First-principles data

## EuMn2P2 (P-3m1)
r2SCAN results
K0: 61 GPa

## TaCu5 (P4/mmm)
r2SCAN results
K0: 169 GPa

## Bi2In3O8 (C2/m)
r2SCAN results
K0: 123 GPa

## Ti6PdGe (Pm-3)
r2SCAN results
K0: 137 GPa

## CaMg4Au2 (P42/mnm)
r2SCAN results
K0: 56 GPa

## MnNi3Al4 (P4/mmm)
r2SCAN results
K0: 138 GPa

## NiAs-type CuSn
r2SCAN results
K0: 90 GPa

## YAg2Al3 (P6/mmm)
r2SCAN results
K0: 99 GPa